crystal	symmetry	system	functional	remark	result
orthorhombic Pca2_1 ZrO<sub>2</sub> with La and Ti on 6.25% and 3.12% of the cation sites and compensating V_O on 1.56% of the O sites	-	cell and ions relaxed to zero stress, single Zr<sub>29</sub>La<sub>2</sub>TiO<sub>63</sub> SQS cell	r2SCAN+rVV10	-	density (ρ) 6.001 g/cc; effective polar phonon frequency 286 cm⁻¹
In-Ga-Zn oxide (amorphous, 3:1:1 metal atomic ratio)	-	O atom (neighbours Ga at 1.83 Å (which has 4 O), Zn at 1.86 Å (4 O), In at 2.04 Å (5 O); 3.11 Å from the defect) at an O vacancy (charge 0; the missing O was bonded to 1 In and 3 Zn; nearest metals In at 1.2 Å, Zn at 2.0 Å, Zn at 2.4 Å, Zn at 2.8 Å and Zn at 3.3 Å), spectral broadening 1 eV, measured ZnO peak used as the energy calibration standard	r2SCAN with half a core hole	such values missed their lab check; a learned potential made the glass	O K-edge absorption threshold (taken at a cross-section of 0.25 Mb) 532.26 eV; normalized first moment of the O K-edge XAS spectrum over 528–548 eV 539.07 eV; O K-edge absorption peak energy (single peak) 536.5 eV
reaction Mo(C6H6)2* → Mo(cyclo[CCHCHCHCHCH])(C6H6)* + H* on Mo(110)	-	-	RPBE//rev-vdW-DF2	this method puts whole depositions too far uphill	reaction energy at infinite separation of the adsorbed species -2.49 eV
one V atom on free-standing monolayer InSe with one Se vacancy in the upper face	-	where it lands from above, in a periodic sheet of 63 atoms	HSE06+rVV10 on r2SCAN+rVV10 geometries	-	HOMO energy referenced to vacuum at the atom-bearing face -5.25 eV; lowest unoccupied level relative to vacuum on the atom side -3.94 eV
Nb	#229	Ir solute atom at an Nb lattice site, coherent TB on (112),, with an in-plane translation away from the ideal structure	RPBE on r2SCAN geometries	not checked against measurements	ΔE<sub>seg</sub> (site adjacent to the fault plane, nearest position, negative = segregation favored) 0.143 eV; segregation energy at the lowest-energy site near the fault (negative = bound) 0.111 eV
amorphous InGaZnO4 (cooled at 270 K/ps)	-	O atom (neighbours Ga at 1.86 Å (which has 5 O), Ga at 1.87 Å (3 O), Zn at 1.95 Å (5 O); 3.23 Å from the defect) at an O vacancy (charge 0; the missing O was bonded to 1 In, 2 Ga and 1 Zn; nearest metals Ga at 1.5 Å, Zn at 1.7 Å, Ga at 2.4 Å, In at 2.5 Å and In at 3.5 Å)	LAK ΔSCF on r2SCAN geometries	not checked against measurements; a learned potential made the glass	ΔE<sub>B</sub>(O 1s) with respect to the pristine-film O average 0.05 eV
Al-doped monoclinic ZrO<sub>2</sub> (P21/c) with Al on 6.25% of cation sites and charge-compensating vacancies on 1.56% of O sites	-	in-plane cell vectors of the polar phase's (001) plane scaled by 0% biaxial strain, own orientation of lowest energy, one special quasi-random Zr<sub>30</sub>Al<sub>2</sub>O<sub>63</sub> cell	r2SCAN+rVV10	-	average effective coordination number of Al 5.2; average length of bonds to Al 1.924 Å; average effective coordination number of Zr 6.6; average length of bonds to Zr 2.134 Å; average effective coordination number of O 3.3; average length of bonds to O 2.119 Å
interstitial H in a non-crystalline In-Ga-Zn mixed oxide (In:Ga:Zn = 2:3:1 by moles of metal)	-	average over sites	HSE06 + transition-state theory with r2SCAN prefactors	a learned potential made the glass; not checked against measurements; only 13 of 32 sites gave a value; in r2SCAN it would probably ionise first at some sites; a larger cell would probably lower r2SCAN's barrier at some sites	lg(k/s⁻¹) at 100 °C of the lowest-barrier reaction turning metal-bound H into hydroxyl, q = -1 -1.0; lg(k/s⁻¹) at 250 °C of the lowest-barrier reaction turning metal-bound H into hydroxyl, q = -1 3.1; lg(k/s⁻¹) at 400 °C of the lowest-barrier reaction turning metal-bound H into hydroxyl, q = -1 5.4
free pair of neutral zirconium and antimony atoms	-	lowest-energy spin-unrestricted solution found	scalar-relativistic r2SCAN	-	⟨S²⟩ value at R = 2.4 Å 0.77
isolated Mo atom on Cu(100) precovered with 1/4 monolayer of C	-	-	r2SCAN+rVV10	the added element's arrangement is assumed	closest C separation at the diffusion saddle point (lowest-barrier hop) 1.83 Å; height h at the TS of the most favorable hop, above the top atom of the clean surface 1.64 Å; Bader charge in the transition state (TS) of the easiest hop 0.74 e; adatom spin moment magnitude (Hirshfeld) at the lowest-barrier hopping saddle point 2.49 μ_B
Ru(C6H6)(chd) adsorbed on Ru(0001) precovered with 3.8 NH per nm²	-	1.59 nm² cell, chd: 1,3-cyclohexadiene	rev-vdW-DF2	this method missed its lab check on clean surfaces	adsorption energy E<sub>ads</sub> (negative = bound) -1.14 eV; change in adsorbate binding energy from the clean surface (positive = weakened, negative = strengthened) 0.62 eV
diffusion of the pair of substitutional Cu and a vacancy on Ti sites in bulk rock-salt TiN	-	-	GGA-PBEsol	not checked against measurements	barrier to migration 3.00 eV
gas-phase dissociation i-C3F7CN⁺ (much stretched) → CF3CF(CF2)CN⁺ + F	-	parent molecule: heptafluoroisobutyronitrile	ωB97M-V//ωB97X-D3(BJ)	not checked against measurements; DFT may falsely share the charge between the ion's pieces	D(0 K) 2.10 eV
TiSi2	Fddd	interstitial B, under 1 bar each of B2H6 and H2, if no compound forms	RPBE on rescaled r2SCAN geometries	not checked against measurements	log10 of the equilibrium concentration of dissolved B in atoms per host atom at 100 °C -3.4
surface decomposition of SiClI<sub>2</sub>* to SiClI* + I* on the Si termination of TaSi<sub>2</sub>(10-12)	-	-	harmonic transition-state theory on rev-vdW-DF2	this method missed its lab check on barriers; the surface itself rearranges	log10 of the backward rate constant in site⁻¹ s⁻¹ at 300 °C and unit coverages 8.3
Rh(C2H4)2Cp adsorbed on Rh(111) precovered with 5.7 NH per nm²	-	1.57 nm² surface supercell	rev-vdW-DF2	-	net Bader charge of the adsorbate 0.01 e; adsorption-induced work function change -0.08 eV; harmonic ν<sub>max</sub> of the adsorbate 3155 cm⁻¹
gaseous InMe(nBu)	-	name: butyl(methyl)indium	CCSD(T)//ωB97X-D3(BJ)	not checked against measurements	vertical IE 6.52 eV; adiabatic IP 5.55 eV; vertical EA 0.87 eV; adiabatic electron affinity EA_ad 1.37 eV; vertical electron detachment energy of the anion 1.56 eV
reaction TiCl* → Ti* + Cl* on Si-terminated TiSi(210) (axes b < c < a)	-	-	harmonic transition-state theory on RPBE//rev-vdW-DF2	the saddle has no imaginary mode on a rigid slab	base-10 logarithm of the forward reaction rate constant in s⁻¹ at 200 °C 2.1; base-10 logarithm of the forward reaction rate constant in s⁻¹ at 300 °C 4.2; base-10 logarithm of the forward reaction rate constant in s⁻¹ at 400 °C 5.6
c-Si	-	v<sub>Si</sub>-O<sub>i</sub> associate, charge -1, spin 1/2, about C2v symmetry, nucleus: Si with 4 Si at 2.36 to 2.37 Å, 6.08 Å from the atom with the most spin, mean of 2 alike	DD-PBE0 on HSE06 geometries	-	Voronoi spin population of the atom 0.013 electrons
N-decorated asymmetric Σ75 (3 -4 0)/(2 -11 10) grain boundary (52.2°) in bcc W	-	most stable arrangement found, 2.66 solute atoms per nm²	LAK + Landauer transport	the same calculation in r2SCAN missed its lab check on pure metals' clean boundaries	ΔRA relative to the clean boundary 0.030 fΩ m²; specific resistance 2.04 fΩ m²; mean reflection coefficient for electrons arriving from the (3 -4 0) grain 59.2 %; mean reflection coefficient for electrons arriving from the (2 -11 10) grain 59.0 %; specific Landauer conductance (per unit area) 0.2898 ×10¹⁵ S/m²
HCl adsorbed on GaN(0001), F-terminated at θ = 3/4 with respect to top Ga	-	molecularly adsorbed at 0.95 per nm²	r2SCAN+rVV10	the slab has an unscreened polarization field; at best metastable, as a reacted form is lower in r2SCAN+rVV10	deformation energy of the substrate 0.01 eV; deformation energy of the adsorbate 0.00 eV; interaction energy between the deformed adsorbate and the deformed surface -0.21 eV; ΔE<sub>c</sub>,nl on adsorption (nonlocal dispersion term) -0.07 eV; zero-point energy change upon adsorption (ΔZPE) 0.04 eV; highest-frequency harmonic mode of the adsorbate 2865 cm⁻¹
gas-phase reaction MgCl(OEt) → MgCl + OEt	-	-	a collision-limit estimate on CCSD(T)//PBE0-D3(BJ)	not checked against measurements	upper bound on log10(k∞/s⁻¹) at 200 °C -25.9; upper bound on log10(k∞/s⁻¹) at 300 °C -18.2; upper bound on log10(k∞/s⁻¹) at 400 °C -12.7
the gas-phase reaction InH2Br → InH2 + Br	-	-	ωB97M-V//PBE0-D3(BJ)	not checked against measurements	bond-breaking enthalpy at 298 K 353.2 kJ/mol; G(products) − G(reactants) at 298 K and 1 bar 317 kJ/mol; G(products) − G(reactants) at 500 K and 1 bar 292 kJ/mol; G(products) − G(reactants) at 700 K and 1 bar 268 kJ/mol
ZrCl<sub>4</sub> on an a-SiO<sub>2</sub> slab with surface densities of 2.1 trimethylsiloxy and 2.1 OH per nm²	-	molecularly adsorbed at 0.69 per nm²	rev-vdW-DF2//r2SCAN+rVV10	not checked against measurements; distant slab atoms move, so it may depend on the cell's size; one small patch, and a learned potential made the glass; the surface is metastable, as it has a lower form	adsorption energy (negative if bound) -1.15 eV